DFT results

According to band alignment (HSE06, as a correction to r2SCAN+rVV10), the NaPrO2(001) surface (I41/amd) (against: Si) (remark: 4f levels left out) has a HSE06 conduction-band discontinuity E_c − E_c(Si) of 4.40 eV, a HSE06 hole injection barrier from silicon of -0.68 eV and a minimum band offset relative to silicon (HSE06) of -0.68 eV.